{"formula": "MgY2Ni4Si3 (magnesium yttrium nickel silicide)", "sg": "#115", "case": "biaxial ε∥ = +1.5%, (110) plane", "xc": "DFT (PBEsol)", "near-Fermi-level density of states (DOS, window half-width ≈ 0.2 eV) [states/eV per atom]": 0.678, "strain energy per atom [meV atom⁻¹]": 4.123, "average of the two in-plane principal stresses (tension taken as positive) [GPa]": 2.879}
{"formula": "Pt2Ag3", "sg": "R-3m", "xc": "DFT (LDA)", "near-Fermi-level density of states (DOS, window half-width ≈ 0.2 eV) [states/eV per atom]": 0.390}
{"formula": "AgAl2S4 (silver aluminum sulfide)", "sg": "#111", "case": "biaxial ε∥ = +0.5%, (001) plane", "xc": "r²SCAN+D3(BJ)-ATM", "near-Fermi-level density of states (DOS, window half-width ≈ 0.2 eV) [states/eV per atom]": 0.607, "strain energy per atom [meV atom⁻¹]": 0.376, "average of the two in-plane principal stresses (tension taken as positive) [GPa]": 0.452}
{"formula": "Hf2S3", "sg": "C2/m", "xc": "SCAN", "near-Fermi-level density of states (DOS, window half-width ≈ 0.2 eV) [states/eV per atom]": 0.397}
{"formula": "Al4 As4 B1 Sb1", "sg": "#160", "xc": "PET-MAD-S 1.6 (machine-learned potential)", "Hill-averaged shear modulus GH [GPa]": 39.60, "Young's modulus (Voigt–Reuss–Hill average) [GPa]": 99.90, "elastic stiffness constant C11 [GPa]": 118.7, "elastic stiffness constant C12 [GPa]": 42.18, "elastic stiffness constant C13 [GPa]": 37.66, "elastic stiffness constant C33 [GPa]": 159.7}
{"formula": "fcc Ar", "sg": "Fm-3m", "xc": "HSE06+D3", "cell volume per atom [Å^3/atom]": 42.5}
{"formula": "Re2Pt2Se5Te3", "sg": "P3m1", "xc": "DFT (LDA)", "magnetic moment [Bohr magnetons per atom]": 0.17}
{"formula": "stannite-type Cu2HgSnSe4", "case": "biaxial ε∥ = -2%, (001) plane", "xc": "PET-OMat-S (machine-learned potential)", "strain energy per atom [meV atom⁻¹]": 3.389, "average of the two in-plane principal stresses (tension taken as positive) [GPa]": -1.143}
{"formula": "tetragonal CrB", "xc": "PBEsol+DMFT", "largest screened d-shell local moment in the paramagnetic phase [μ_B]": 0.167, "max. instantaneous d moment [μ_B]": 1.868, "m*/m_band": 1.238}
{"formula": "Mn1 Se4 Te1 Zn4", "sg": "#82", "xc": "DFT (r2SCAN)", "electron band mass [m_e]": 0.12}
{"formula": "ordered Cu2Cd0.5Hg0.5Cl4", "sg": "#38", "case": "using the Cu4CdHgBr8 cell parameters", "xc": "ωB97X", "calculated Eg [eV]": 6.79}
{"formula": "ordered Cd0.6Hg0.4Se0.4Te0.6", "sg": "#8", "case": "biaxial ε∥ = -0.8%, (001) plane", "xc": "DFT (PBEsol)", "remark": "doubtful: it relaxed to a cell whose proportions differ from the given one's by over 8%", "cell volume per atom [Å^3/atom]": 31.7}
{"formula": "Ta4Ir5Bi5", "sg": "I-4", "case": "on the lattice of Ta4Ir5Sb5", "xc": "DFT (PBEsol)", "electron band mass [m_e]": 0.65}
{"formula": "Cu-Li-Al compound Cu4LiAl", "sg": "#12", "case": "+1% uniaxial deformation along [001]", "xc": "DFT (LDA)", "near-Fermi-level density of states (DOS, window half-width ≈ 0.2 eV) [states/eV per atom]": 0.290}
{"formula": "Pb3ZnTe4 (lead zinc telluride)", "sg": "#215", "xc": "PET-OMat-S (machine-learned potential)", "elastic stiffness constant C11 [GPa]": 29.46, "elastic stiffness constant C12 [GPa]": 26.03, "elastic stiffness constant C44 [GPa]": -9.62}
{"formula": "As1 B1 In1 P1", "sg": "#31", "xc": "DFT (PBEsol)", "heat of formation [eV/atom]": 0.01}
{"formula": "Y2Zn17", "sg": "R-3m", "case": "+2.4% biaxial strain in the (0001) plane, other dimensions held", "xc": "DFT (LDA)", "calculated Eg [eV]": 0.00}
{"formula": "Sr2FeTaO6 (strontium iron tantalum oxide)", "sg": "#225", "xc": "WC", "largest atomic spin magnetic moment [μ_B]": 3.772}
{"formula": "ordered La4AlSbSe0.5S1.5", "sg": "#12", "xc": "r²SCAN+SOC", "remark": "doubtful: it includes the strain energy of another functional's geometry", "heat of formation [eV/atom]": -1.58}
{"formula": "ordered CsRbAuP0.5As0.5", "sg": "#6", "case": "using the Cs2Rb2Ag2PAs cell parameters", "xc": "DFT (LDA)", "calculated Eg [eV]": 0.77}
{"formula": "Co-Pt-Ni-Al compound Co2PtNi2Al5", "sg": "#107", "xc": "DFT (r2SCAN)", "magnetic moment [Bohr magnetons per atom]": 0.20}
{"formula": "W-Re-Mo-Sn compound W4ReMo3Sn4", "sg": "#38", "case": "biaxial ε∥ = -0.75%, (100) plane", "xc": "PET-MAD-S 1.6 (machine-learned potential)", "cell volume per atom [Å^3/atom]": 18.5}
{"formula": "Gd1 H1 O1", "sg": "#166", "xc": "DFT (PBEsol)", "hole effective mass (harmonic mean over directions) [m_e]": 0.794}
{"formula": "As7 B6 Sc1", "sg": "#146", "xc": "GFN1-xTB (tight binding)", "elastic stiffness constant C13 [GPa]": 111.4, "elastic stiffness constant C33 [GPa]": 288.7, "elastic stiffness constant C44 [GPa]": 55.14, "νH": 0.314, "polycrystalline longitudinal sound velocity [km/s]": 6.418, "aggregate shear-wave velocity VS [km/s]": 3.343}